Computed values

(10-14) grain boundary in ruthenium with one oxygen atom in each of interstices 1, 2 and 3; PET-MAD (a learned potential); ΔE_seg per defect -1.30 eV; grain-boundary energy γGB -0.693 J/m^2; excess volume 0.954 Å
a Σ3(111) grain boundary in Ir with P for its roomy atom, in a 2-fold cell; PET-MAD (a learned potential); ΔE_seg per defect -0.601 eV; excess volume 1.11 Å
Cu Σ17(410) GB with S substituting for Cu at the small-volume site; PET-MAD (a learned potential); ΔE_seg per defect -0.749 eV; excess volume 0.775 Å
a Σ13(510) grain boundary in Cu with C in hole 2; PET-MAD (a learned potential); ΔE_seg per defect -0.558 eV; grain-boundary energy γGB 0.655 J/m^2; excess volume 0.373 Å
copper Σ = 3 (111) boundary with one compressed-site vacancy per 2-fold supercell; PET-MAD (a learned potential); ΔE_seg per defect -0.141 eV; excess volume 0.655 Å
a Σ3 twist (110) grain boundary in Mo with S for its tight atom; r2SCAN (our DFT code, relaxing); ΔE_seg per defect -0.949 eV; excess volume 0.693 Å; specific grain boundary resistance 0.9912 fΩ m²
Σ11(113) grain boundary in W with Cl in hole 1 and Cl in hole 2 and its tight atom taken out; PET-MAD (a learned potential); ΔE_seg per defect -3.09 eV; grain-boundary energy γGB -0.636 J/m^2; excess volume 1.18 Å
a Σ3(111) grain boundary in Mo with its roomy atom taken out; PET-MAD (a learned potential); ΔE_seg per defect -2.64 eV; grain-boundary energy γGB 1.81 J/m^2; excess volume 0.201 Å
Cu Σ5(310) GB with interstitial C (site 2) plus C and S substituting for Cu at the loose and tight sites, respectively; LDA (Quantum ESPRESSO, on a learned potential's structure); ΔE_seg per defect -1.07 eV
Σ5(210) Cu grain boundary with O at interstitial sites 1 and 2 (2-fold supercell); PET-MAD (a learned potential, grain ang: 16, relaxed ang: 12); ΔE_seg per defect -0.999 eV; grain-boundary energy γGB -0.14 J/m^2; excess volume 0.835 Å
(10-15) GB in Ru with interstitial S at site 3 and with O and C substituting for Ru at the expanded and compressed sites, respectively; PET-MAD (a learned potential); ΔE_seg per defect -0.792 eV; grain-boundary energy γGB 0.527 J/m^2; excess volume 0.956 Å
S-doped Ru (11-21) GB (model 2, interstitial site 1); PET-MAD (a learned potential); ΔE_seg per defect -2.72 eV; excess volume 0.229 Å
W Σ19(116) GB with interstitial B at site 1; DFT-r2SCAN; ΔE_seg per defect -3.92 eV; excess volume 0.421 Å; specific grain boundary resistance 1.214 fΩ m²
a Σ3(111) grain boundary in Mo with O in hole 1, in a 2-fold cell; DFT-r2SCAN; ΔE_seg per defect -2.65 eV; grain-boundary energy γGB 0.83 J/m^2; excess volume 0.395 Å; specific grain boundary resistance 0.7701 fΩ m²
Co Σ5(310) GB with B and H interstitials at sites 1 and 3, respectively; PET-OMATPES (a learned potential); ΔE_seg per defect -1.29 eV; grain-boundary energy γGB -0.672 J/m^2; excess volume 0.347 Å
Mo Σ5(210) grain boundary with C at interstitial site 3; r2SCAN (VASP, on a learned potential's structure, mesh ang: 32); ΔE_seg per defect -2.44 eV
Σ7(123) grain boundary in Rh with H at interstitial site 1, S at interstitial site 3, substitutional H at the loose site and substitutional P at the tight site; PET-MAD (a learned potential); ΔE_seg per defect -0.925 eV; grain-boundary energy γGB -0.912 J/m^2; excess volume 1.38 Å
Cu Σ5(210) GB with interstitial C (site 2) and substitutional O (large-volume site); PET-MAD (a learned potential); ΔE_seg per defect -0.937 eV; grain-boundary energy γGB -1.13 J/m^2; excess volume 2.16 Å
Σ3(112) grain boundary in Mo with S in hole 1 and C in hole 2 and C in hole 3, in a 3-fold cell; PET-MAD (a learned potential); ΔE_seg per defect -0.476 eV; grain-boundary energy γGB -0.0406 J/m^2; excess volume 0.634 Å
C-doped Ru (10-14) GB (model 2, interstitial site 2); DFT-r2SCAN; ΔE_seg per defect -1.78 eV; grain-boundary energy γGB 0.883 J/m^2; excess volume 0.339 Å; specific grain boundary resistance 0.4605 fΩ m²
P-doped Rh Σ19(331) grain boundary (small-volume substitutional site); r2SCAN (our DFT code, on a learned potential's structure, mesh ang: 32); ΔE_seg per defect -0.547 eV
(20-23) grain boundary in ruthenium where C occupies void 3, S replaces the host atom at the spacious site and the compressed lattice site is vacant; r2SCAN (our DFT code, on a learned potential's structure, coarse mesh, grain ang: 14, relaxed ang: 10); ΔE_seg per defect -1.52 eV; grain-boundary energy γGB 0.934 J/m^2
Rh Σ19(331) GB with interstitial N at site 1; DFT-r2SCAN; ΔE_seg per defect -1.02 eV; grain-boundary energy γGB 0.225 J/m^2; excess volume 0.625 Å; specific grain boundary resistance 0.632 fΩ m²